Calculated properties

| Formula | Space group | Case | Functional | Isotropic surface stress f (tensile positive) [N/m] |
|---|---|---|---|---|
| HfNb$_{3}$O$_{6}$ | R$\bar{3}$ | (21$\bar{3}$4)-oriented surface, top layer Hf$_{0.5}$Nb$_{0.5}$O$_{2}$ (out of HfNb$_{3}$O$_{6}$), then Hf$_{0.5}$Nb$_{2.5}$O$_{4}$ (out of HfNb$_{3}$O$_{6}$) and HfNb$_{3}$O$_{6}$ | DFT-r2SCAN | -0.2 |
| BiSbY$_{2}$ | R$\bar{3}$m | (10$\bar{1}$4)-oriented surface, top layer BiSbY2, then BiSbY2 | r²SCAN+rVV10 | 1.1 |
| Ta$_{2}$C (ditantalum carbide) | Pnma | (001)-oriented surface, top layer a half layer of Ta, then C, C and 4 Ta | DFT-r2SCAN | 2.5 |
| AsGaSZn | R3m | (11$\bar{2}$0)-oriented surface, top layer AsGaSZn, then AsGaSZn | DFT-r2SCAN | 0.4 |
| D023 zirconium trialuminide | - | (114)-oriented surface, top layer ZrAl$_{3}$, then ZrAl$_{3}$ | DFT-r2SCAN | 1.8 |
| La$_{2}$NSb | P4/nmm | (101)-oriented surface, top layer Sb, then La | r²SCAN+rVV10 | 1.0 |
| CSi$_{3}$Ti$_{5}$ | P6$_{3}$/mcm | (10$\bar{1}$0)-oriented surface, top layer Si, then Ti | DFT-r2SCAN | 2.8 |
| α-elemental tantalum | - | (211)-oriented surface, top layer Ta, then Ta | DFT-r2SCAN | 2.6 |